First-principles data

When a Zn atom (bonded to 4 O; 3.96 Å from the defect) at an O vacancy holding one H (charge +1; as H on metal; the missing O was bonded to 2 In and 1 Ga; nearest metals In at 2.0 Å, Ga at 2.0 Å, In at 2.1 Å, Ga at 3.0 Å and In at 3.5 Å) in amorphous InGaZnO4 of low density (5.24 g/cm³) is calculated with LAK on r2SCAN geometries (remark: such values missed their lab check; a learned potential made the glass), the C_Q(⁶⁷Zn) is 29.7 MHz.